First-principles data

Sc2CO (R-3m, No. 166) by G0W0 from HSE06 with spin-orbit coupling => inversion energy by G0W0 (negative if inverted) 1.14 eV, margin of the class by G0W0 1.14 eV
rock-salt ScSb (Fm-3m) by G0W0 from HSE06 with spin-orbit coupling => inversion energy by G0W0 (negative if inverted) -0.06 eV, margin of the class by G0W0 0.01 eV
AlSb (aluminum antimonide) (F-43m, No. 216) by G0W0 from HSE06 with spin-orbit coupling => inversion energy by G0W0 (negative if inverted) 2.39 eV, margin of the class by G0W0 2.39 eV
AlGeTe3 (P-31m, No. 162) by G0W0 from HSE06 with spin-orbit coupling => inversion energy by G0W0 (negative if inverted) 1.86 eV, margin of the class by G0W0 1.86 eV
Al2SnTe (aluminum tin telluride) (I-42d, No. 122) by G0W0 from HSE06 with spin-orbit coupling => inversion energy by G0W0 (negative if inverted) 1.79 eV, margin of the class by G0W0 1.79 eV
Sn6Se5 (tin selenide) (C2/m, No. 12) by G0W0 from HSE06 with spin-orbit coupling => inversion energy by G0W0 (negative if inverted) 0.48 eV, margin of the class by G0W0 0.48 eV
cubic Laves phase HfCr2 by G0W0 from HSE06 with spin-orbit coupling => inversion energy by G0W0 (negative if inverted) -1.94 eV, margin of the class by G0W0 0.22 eV
Ga2AlTe3 (gallium aluminum telluride) (C2/m, No. 12) by G0W0 from HSE06 with spin-orbit coupling => inversion energy by G0W0 (negative if inverted) 2.46 eV, margin of the class by G0W0 2.46 eV